Crystal & System & Functional & Remark & Result \\
\hline
gaseous InH2(hmds) & name: (bis(trimethylsilyl)amido)dihydridoindium & binary-encounter-Bethe (BEB) theory on Hartree-Fock orbitals with an ωB97M-V threshold & this method missed its lab check & peak electron-impact TICS 29.8 Å² \\
gaseous Zr(OMe)4(SMe2) & name: (dimethyl sulfide)tetramethoxozirconium & binary-encounter-Bethe (BEB) theory on G0W0 levels//ωB97X-D3(BJ) & not checked against measurements & peak electron-impact TICS 35.6 Å²; energy of the electron-impact ionisation cross-section maximum 76 eV \\
gaseous InEt(hmds) & name: (bis(trimethylsilyl)amido)(ethyl)indium & binary-encounter-Bethe (BEB) theory on G0W0 levels//ωB97X-D3(BJ) & this method missed its lab check & peak electron-impact TICS 39.9 Å² \\
gaseous GeH2(NHMe2) & name: (dimethylamine)dihydridogermanium & binary-encounter-Bethe (BEB) theory on Hartree-Fock orbitals with an ωB97M-V threshold & this method missed its lab check & peak electron-impact TICS 12.8 Å² \\
gaseous Pt(CO)2(PMe3) & name: dicarbonyl(trimethylphosphine)platinum & binary-encounter-Bethe (BEB) theory on Hartree-Fock orbitals with an ωB97M-V threshold & not checked against measurements & peak electron-impact TICS 23.0 Å²; energy of the electron-impact ionisation cross-section maximum 79 eV \\
gaseous GeMe3(NH2) & name: aminotrimethylgermane & binary-encounter-Bethe (BEB) theory on G0W0 levels//ωB97X-D3(BJ) & this method missed its lab check & peak electron-impact TICS 16.3 Å² \\
gaseous In(SH)3 & name: tris(sulfanyl)indium & binary-encounter-Bethe (BEB) theory on G0W0 levels//ωB97X-D3(BJ) & this method missed its lab check & peak electron-impact TICS 16.7 Å² \\
gaseous MoBr3 & name: molybdenum tribromide & binary-encounter-Bethe (BEB) theory on G0W0 levels//ωB97X-D3(BJ) & not checked against measurements & peak electron-impact TICS 18.0 Å²; energy of the electron-impact ionisation cross-section maximum 62 eV \\
gaseous GeMe(vinyl) & name: methyl(vinyl)germanium & binary-encounter-Bethe (BEB) theory on Hartree-Fock orbitals with an ωB97M-V threshold & this method missed its lab check & peak electron-impact TICS 11.8 Å² \\
gaseous GaMe(NCO) & name: (isocyanato)(methyl)gallium & binary-encounter-Bethe (BEB) theory on G0W0 levels//ωB97X-D3(BJ) & this method missed its lab check & peak electron-impact TICS 11.1 Å² \\
gaseous Y(OMe)2 & name: dimethoxoyttrium & binary-encounter-Bethe (BEB) theory on G0W0 levels//ωB97X-D3(BJ) & not checked against measurements & peak electron-impact TICS 15.6 Å²; energy of the electron-impact ionisation cross-section maximum 72 eV \\
gaseous Si(OMe)4 & name: tetramethoxysilane & binary-encounter-Bethe (BEB) theory on Hartree-Fock orbitals with an ωB97M-V threshold & this method missed its lab check & peak electron-impact TICS 19.1 Å² \\
gaseous GeF3(OH) & name: trifluoro(hydroxy)germane & binary-encounter-Bethe (BEB) theory on Hartree-Fock orbitals with an ωB97M-V threshold & this method missed its lab check & peak electron-impact TICS 6.62 Å² \\
gaseous Sr(C5Me5)2 & name: bis(pentamethylcyclopentadienyl)strontium & binary-encounter-Bethe (BEB) theory on G0W0 levels//ωB97X-D3(BJ) & this method missed its lab check & peak electron-impact TICS 59.9 Å² \\
gaseous La(NHMe)3 & name: tris(methylamido)lanthanum & binary-encounter-Bethe (BEB) theory on G0W0 levels//ωB97X-D3(BJ) & not checked against measurements & peak electron-impact TICS 24.9 Å²; energy of the electron-impact ionisation cross-section maximum 70 eV \\
gaseous Cu(nacnac)(CO) & name: carbonyl(N,N'-dimethyl-2,4-pentanediiminato)copper & binary-encounter-Bethe (BEB) theory on G0W0 levels//ωB97X-D3(BJ) & not checked against measurements & peak electron-impact TICS 30.1 Å²; energy of the electron-impact ionisation cross-section maximum 83 eV \\
gaseous Ru(cod)(CO) & name: carbonyl(1,5-cyclooctadiene)ruthenium & binary-encounter-Bethe (BEB) theory on G0W0 levels//ωB97X-D3(BJ) & not checked against measurements & peak electron-impact TICS 33.3 Å²; energy of the electron-impact ionisation cross-section maximum 72 eV \\
gaseous AsCl2(SH) & name: dichloro(sulfanyl)arsine & binary-encounter-Bethe (BEB) theory on G0W0 levels//ωB97X-D3(BJ) & this method missed its lab check & peak electron-impact TICS 14.9 Å² \\
gaseous PH(NH2) & name: amidohydridophosphorus & binary-encounter-Bethe (BEB) theory on Hartree-Fock orbitals with an ωB97M-V threshold & this method missed its lab check; a structure keeps a stray imaginary mode & peak electron-impact TICS 6.79 Å² \\
gaseous Ni(N2) & name: (dinitrogen)nickel & binary-encounter-Bethe (BEB) theory on G0W0 levels//ωB97X-D3(BJ) & not checked against measurements & peak electron-impact TICS 8.96 Å²; energy of the electron-impact ionisation cross-section maximum 102 eV \\
gaseous GaBrI & name: bromoiodogallium & binary-encounter-Bethe (BEB) theory on Hartree-Fock orbitals with an ωB97M-V threshold & this method missed its lab check & peak electron-impact TICS 12.1 Å² \\
gaseous TeHI & name: hydridoiodotellurium & binary-encounter-Bethe (BEB) theory on G0W0 levels//ωB97X-D3(BJ) & this method missed its lab check & peak electron-impact TICS 11.8 Å² \\
gaseous Sn(allyl)Cl3 & name: (allyl)trichlorotin & binary-encounter-Bethe (BEB) theory on Hartree-Fock orbitals with an ωB97M-V threshold & this method missed its lab check & peak electron-impact TICS 19.0 Å² \\
gaseous GaMe2(NEtMe) & name: (ethylmethylamido)dimethylgallium & binary-encounter-Bethe (BEB) theory on G0W0 levels//ωB97X-D3(BJ) & this method missed its lab check & peak electron-impact TICS 21.4 Å² \\
gaseous RuBr2 & name: ruthenium dibromide & binary-encounter-Bethe (BEB) theory on G0W0 levels//ωB97X-D3(BJ) & not checked against measurements & peak electron-impact TICS 14.2 Å²; energy of the electron-impact ionisation cross-section maximum 64 eV \\
gaseous GaMe2(CH2tBu) & name: dimethyl(neopentyl)gallium & binary-encounter-Bethe (BEB) theory on G0W0 levels//ωB97X-D3(BJ) & this method missed its lab check & peak electron-impact TICS 24.8 Å² \\
gaseous PdOF & name: fluorooxopalladium & binary-encounter-Bethe (BEB) theory on G0W0 levels//ωB97X-D3(BJ) & not checked against measurements & peak electron-impact TICS 8.10 Å²; energy of the electron-impact ionisation cross-section maximum 99 eV \\
gaseous GeBr3I & name: tribromoiodogermane & binary-encounter-Bethe (BEB) theory on G0W0 levels//ωB97X-D3(BJ) & this method missed its lab check & peak electron-impact TICS 21.1 Å² \\
gaseous InMe2(CF3) & name: dimethyl(trifluoromethyl)indium & binary-encounter-Bethe (BEB) theory on G0W0 levels//ωB97X-D3(BJ) & this method missed its lab check & peak electron-impact TICS 15.6 Å² \\
gaseous AlH2(OtBu) & name: (tert-butoxo)dihydridoaluminium & binary-encounter-Bethe (BEB) theory on Hartree-Fock orbitals with an ωB97M-V threshold & this method missed its lab check & peak electron-impact TICS 15.3 Å² \\
gaseous GeMe2(NH2) & name: amidodimethylgermanium & binary-encounter-Bethe (BEB) theory on G0W0 levels//ωB97X-D3(BJ) & this method missed its lab check & peak electron-impact TICS 13.4 Å² \\
gaseous GaH(AsH3) & name: (arsine)hydridogallium & binary-encounter-Bethe (BEB) theory on Hartree-Fock orbitals with an ωB97M-V threshold & this method missed its lab check & peak electron-impact TICS 9.51 Å² \\